monoclinic C16H8F4N2S2 [P21/c], nitrogen-site vacancy, in equilibrium with the phases into which the crystal would decompose by r2SCAN+rVV10 with HSE06 band edges -> formation energy at the VBM for charge state +1 1.57 eV, formation energy at the VBM for charge state 0 1.67 eV, formation energy at the VBM for charge state -1 4.41 eV
rock-salt InAs [Fm-3m], (111) surface, ending in half a plane of As over In by r2SCAN meta-GGA -> work function φ 5.1 eV; vs lab value: InAs (F-43m): work function = 4.55 eV (300 K, photoelectric emission)
trigonal Li2HfF6 [P-31m], fluorine-site vacancy by HSE06 hybrid DFT (remark: further charges may be stable) -> charge-state transition level (0/+1) referenced to the VBM 7.73 eV, charge-state transition level (0/+1) under the CBM 2.17 eV, charge-state transition level (-1/0) referenced to the VBM 8.86 eV, charge-state transition level (-1/0) under the CBM 1.05 eV
trigonal Ba3NiNb2O9(10-11) [P-3m1], top layer half a plane of NiO2, then BaO by r2SCAN+U -> surface energy averaged over both terminations 1.18 J m⁻², ESS − EV (filled surface states) 0.16 eV, energy of the lowest unoccupied surface state below the CBM 0.80 eV, mean direction-averaged surface stress (tensile positive) -0.5 N/m